We ran r2SCAN+rVV10 with HSE06 band edges on a tin atom occupying a bismuth lattice site in BiIn2GaS6 (space group No. 11) and found that its transition level above valence band (+1/0) is 1.03 eV, its transition level below conduction band (+1/0) is 1.69 eV, its transition level above valence band (0/-1) is 1.11 eV and its transition level below conduction band (0/-1) is 1.61 eV.
We ran r²SCAN on beryllium on a lattice site neighboring sulfur on a lattice site in C (space group No. 227) (remark: at or just beyond a band edge in HSE06) and found that its transition level above valence band (+1/0) is -0.27 eV.
When a sulfur-on-antimony antisite defect in SbPS4 (space group No. 2) (site 2i at 0.14 0.98 0.34) is calculated with HSE06, the transition level above valence band (+1/-1) is 0.84 eV and the transition level below conduction band (+1/-1) is 1.91 eV.
We ran HSE06 on a vanadium-site vacancy in BaAg2MgV2O8 (space group No. 147) and found that its transition level above valence band (-4/-5) is 3.94 eV and its transition level below conduction band (-4/-5) is 0.49 eV.
We ran r2SCAN with HSE06 band edges on Li vacancy in LiB13C2 (space group Imma) and found that its transition level above valence band (0/-1) is 0.16 eV and its transition level below conduction band (0/-1) is 3.23 eV.
We ran HSE06 on N on O's site in Mo2O4(P2O7) (space group Pnma) (site 4c at 0.41 0.25 0.86) and found that its transition level above valence band (0/-1) is 2.14 eV and its transition level below conduction band (0/-1) is 2.08 eV.
We ran HSE06 on an aluminum atom occupying a zinc lattice site in Cu2ZnGeSe2S2 (space group No. 31) (remark: further charges may be stable) and found that its transition level above valence band (+1/0) is 1.44 eV and its transition level below conduction band (+1/0) is 0.02 eV.
We ran PBE0 on a gallium atom occupying an aluminum lattice site neighboring a titanium atom occupying an aluminum lattice site in AlN and found that its transition level above valence band (+1/0) is 3.96 eV and its transition level above valence band (0/-1) is 5.36 eV.
When a selenium atom occupying an arsenic lattice site in LaAs2 (space group No. 9) (site 4a at 0.2 0.38 0.1) is calculated with HSE06 (remark: further charges may be stable), the transition level above valence band (+1/0) is 1.04 eV and the transition level below conduction band (+1/0) is 0.01 eV.
When an oxygen-site vacancy in Sr3Sc2O6 (space group No. 139) (site 8g at 0 0.5 0.08) is calculated with r2SCAN with HSE06 band edges (remark: further charges may be stable), the transition level above valence band (+2/+1) is 2.88 eV, the transition level below conduction band (+2/+1) is 1.17 eV, the transition level above valence band (+1/0) is 3.65 eV and the transition level below conduction band (+1/0) is 0.39 eV.
We ran r2SCAN with HSE06 band edges on an oxygen atom occupying a sulfur lattice site in Bi4Cu4S9 (space group No. 62) (site 4c at 0.03 0.25 0.88) and found that its transition level above valence band (0/-2) is 1.40 eV and its transition level below conduction band (0/-2) is 0.15 eV.
We ran r2SCAN+rVV10 with HSE06 band edges on a tin-site vacancy in Ag2BeSnSe4 (space group No. 82) (remark: further charges may be stable) and found that its transition level above valence band (+2/+1) is 0.23 eV, its transition level below conduction band (+2/+1) is 1.21 eV, its transition level above valence band (+1/0) is 0.45 eV, its transition level below conduction band (+1/0) is 0.98 eV, its transition level above valence band (0/-1) is 1.08 eV and its transition level below conduction band (0/-1) is 0.35 eV.
We ran r2SCAN+rVV10 with HSE06 band edges on a tin atom occupying an antimony lattice site in příbramite (CuSbSe2) (space group No. 62) and found that its transition level above valence band (0/-1) is 0.03 eV and its transition level below conduction band (0/-1) is 1.18 eV.
We ran HSE06 on a copper-site vacancy in Cu2CdGeSeS3 (space group No. 8) and found that its transition level above valence band (0/-1) is 0.07 eV and its transition level below conduction band (0/-1) is 1.34 eV.
When a tin atom occupying a bismuth lattice site in stibnite-type BiSbSe3 is calculated with DD-RSH-CAM (remark: further charges may be stable), the transition level above valence band (+1/-1) is 0.47 eV and the transition level below conduction band (+1/-1) is 0.80 eV.
We ran r2SCAN with HSE06 band edges on an aluminum atom occupying a silicon lattice site in BaSi6ON8 (space group No. 44) (site 4d at 0 0.34 0.46) (remark: further charges may be stable) and found that its transition level above valence band (0/-1) is 0.90 eV and its transition level below conduction band (0/-1) is 4.73 eV.
When the hydrogen interstitial in Al2Sn(BO3)2F2 (space group No. 141) is calculated with HSE06, the transition level above valence band (+1/-1) is 3.06 eV and the transition level below conduction band (+1/-1) is 2.27 eV.
When a lithium atom occupying a strontium lattice site in SrAl2O4 (space group No. 4) (site 2a at 0.2 0 0.03) is calculated with HSE06 (remark: further charges may be stable), the transition level above valence band (0/-1) is 0.77 eV and the transition level below conduction band (0/-1) is 5.18 eV.
When an aluminum atom occupying a hafnium lattice site in orthorhombic-I HfO2 (space group No. 61) is calculated with HSE06, the transition level above valence band (+3/+1) is 0.62 eV, the transition level below conduction band (+3/+1) is 5.35 eV, the transition level above valence band (+1/-1) is 1.48 eV and the transition level below conduction band (+1/-1) is 4.49 eV.
When a magnesium atom occupying an indium lattice site in Ba2InO3F (space group No. 129) is calculated with r2SCAN with HSE06 band edges (remark: further charges may be stable), the transition level above valence band (0/-1) is 0.75 eV and the transition level below conduction band (0/-1) is 2.87 eV.
We ran PBE0 on a hafnium-site vacancy neighboring an oxygen-site vacancy in HfSiO4 (space group No. 141) (remark: the host may rearrange around v_Hf–v_O(+2)) and found that its transition level above valence band (+2/0) is 1.59 eV.
When Te vacancy in ZnBe3Te4 (space group P-43m) is calculated with DD-RSH-CAM (remark: further charges may be stable), the transition level above valence band (+2/0) is 1.17 eV, the transition level below conduction band (+2/0) is 1.84 eV, the transition level above valence band (0/-1) is 2.03 eV, the transition level below conduction band (0/-1) is 0.98 eV, the transition level above valence band (-1/-2) is 2.56 eV and the transition level below conduction band (-1/-2) is 0.45 eV.
We ran HSE06 on Cl on O's site in SrSiO3 (space group P-1) (site 2i at 0.13 0.6 0.06) and found that its transition level above valence band (+1/-1) is 4.96 eV and its transition level below conduction band (+1/-1) is 1.23 eV.
When F on S's site in Ag2AlBS4 (space group I-4) is calculated with r2SCAN with HSE06 band edges, the transition level above valence band (-1/-3) is 3.15 eV and the transition level below conduction band (-1/-3) is 0.07 eV.